Simulation summary

Calculations on a niobium-on-silver substitution (NbAg) in stannite AZTS (1 of 10 replaced) with GGA-PBEsol (remark: doubtful) yield a substitution energy of 0.12 eV.